{"compound": "8H-ZnS", "space_group": "P63mc", "system": "+1.6% biaxial strain in the (0001) plane", "method": "DFT (r2SCAN)", "strain normal to the (0001) plane [%]": -0.902}